Computed values

formula; symmetry; method; result
MgNi3F8; R-3m; r2SCAN+U+rVV10; "average Mg Bader charge 1.79 e; average Ni Bader charge 1.48 e; average F Bader charge -0.78 e"
Sc3Zr3MnTe2; P-62m; r²SCAN; "average Sc Bader charge 1.32 e; average Zr Bader charge 0.60 e; average Mn Bader charge -2.28 e; average Te Bader charge -1.75 e"
La6RhIn2; P-62m; r²SCAN; "average La Bader charge 0.86 e; average Rh Bader charge -1.95 e; average In Bader charge -1.61 e"
GaSbO4; I41md; r²SCAN; "average Ga Bader charge 2.06 e; average Sb Bader charge 3.11 e; average O Bader charge -1.29 e"
Hf2PdSb; P2_1/m; r²SCAN; "average Hf Bader charge 1.55 e; average Pd Bader charge -1.82 e; average Sb Bader charge -1.29 e"
K2PuNb3O12; R-3m; r2SCAN+U; "average K Bader charge 0.93 e; average Pu Bader charge 2.82 e; average Nb Bader charge 2.92 e; average O Bader charge -1.12 e"
Rb3AgF6; P2_1/c; r²SCAN; "average Rb Bader charge 0.91 e; average Ag Bader charge 1.57 e; average F Bader charge -0.72 e"
La7Rh4Ir; Cm; r²SCAN; "average La Bader charge 1.24 e; average Rh Bader charge -1.70 e; average Ir Bader charge -1.86 e"
Cu5Cr2O2(PO4)4; C2/m; r2SCAN+U; "average Cu Bader charge 1.30 e; average Cr Bader charge 1.96 e; average P Bader charge 3.89 e; average O Bader charge -1.44 e"
In2UI8; C2/m; r2SCAN+rVV10; "average In Bader charge 0.83 e; average U Bader charge 1.98 e; average I Bader charge -0.46 e"
Ni2TaAl; Fm-3m; r²SCAN; "average Ni Bader charge -1.35 e; average Ta Bader charge 1.14 e; average Al Bader charge 1.56 e"
FrFe(SeO4)2; R-3; r2SCAN+U; "average Fr Bader charge 0.94 e; average Fe Bader charge 2.06 e; average Se Bader charge 3.00 e; average O Bader charge -1.12 e"
BaIn6Bi4; P-6m2; r2SCAN+rVV10; "average Ba Bader charge 1.29 e; average In Bader charge 0.17 e; average Bi Bader charge -0.57 e"
Na2AgYBr6; R3; r2SCAN+rVV10; "average Na Bader charge 0.87 e; average Ag Bader charge 0.56 e; average Y Bader charge 2.09 e; average Br Bader charge -0.73 e"
Ag2Sn3Se6; C2/m; r²SCAN; "average Ag Bader charge 0.39 e; average Sn Bader charge 1.16 e; average Se Bader charge -0.71 e"
Ag2HgGeTeSe3; Cm; r2SCAN+rVV10; "average Ag Bader charge 0.28 e; average Hg Bader charge 0.36 e; average Ge Bader charge 0.88 e; average Te Bader charge -0.18 e; average Se Bader charge -0.54 e"
Y12Ni6Zn; Im-3; r²SCAN; "average Y Bader charge 1.22 e; average Ni Bader charge -1.82 e; average Zn Bader charge -2.29 e"
Sc3AsOS; P21/m; r²SCAN; "average Sc Bader charge 1.67 e; average As Bader charge -2.03 e; average O Bader charge -1.38 e; average S Bader charge -1.59 e"
Hg3GeTe2F6; C2/m; r2SCAN+rVV10; "average Hg Bader charge 0.45 e; average Ge Bader charge 2.78 e; average Te Bader charge 0.22 e; average F Bader charge -0.76 e"
YSc2Al2; Cmcm; r²SCAN; average Al Bader charge -1.54 e
Rb2RhO4; C2/m; r²SCAN; "average Rb Bader charge 0.88 e; average Rh Bader charge 1.79 e; average O Bader charge -0.89 e"
Sr8Rh3RuO16; I-4; r²SCAN; "average Sr Bader charge 1.60 e; average Rh Bader charge 1.54 e; average Ru Bader charge 2.01 e; average O Bader charge -1.21 e"
C14H10Cl2N2; P2_1/c; r2SCAN+rVV10; "average C Bader charge 0.10 e; average H Bader charge 0.08 e; average N Bader charge -0.83 e; average Cl Bader charge -0.27 e"
Ca2InGa2; C2/m; r²SCAN; "average Ca Bader charge 1.35 e; average In Bader charge -0.57 e; average Ga Bader charge -1.06 e"
Ni9SnSb2; P4/mmm; r²SCAN; "average Ni Bader charge -0.13 e; average Sn Bader charge 0.56 e; average Sb Bader charge 0.32 e"
Y2RhCu; Amm2; r²SCAN; "average Y Bader charge 1.57 e; average Rh Bader charge -1.89 e; average Cu Bader charge -1.25 e"
MgNiPtO4; Imma; r2SCAN+U; "average Mg Bader charge 1.75 e; average Ni Bader charge 1.32 e; average Pt Bader charge 1.59 e; average O Bader charge -1.17 e"
YScPd4Sn2; R-3m; r²SCAN; "average Y Bader charge 1.73 e; average Sc Bader charge 1.63 e; average Pd Bader charge -0.90 e; average Sn Bader charge 0.11 e"
BaLaCuTeSe2; Pnma; r2SCAN+rVV10; "average Ba Bader charge 1.40 e; average La Bader charge 1.80 e; average Cu Bader charge 0.28 e; average Te Bader charge -1.10 e; average Se Bader charge -1.19 e"
Ca4Mg2Zn3; C2/m; r²SCAN; "average Ca Bader charge 1.21 e; average Mg Bader charge 0.34 e; average Zn Bader charge -1.85 e"
Sc6Ru5As; Immm; r²SCAN; "average Sc Bader charge 1.50 e; average Ru Bader charge -1.52 e; average As Bader charge -1.40 e"
YZn4; I4/mmm; r²SCAN; "average Y Bader charge 1.56 e; average Zn Bader charge -0.39 e"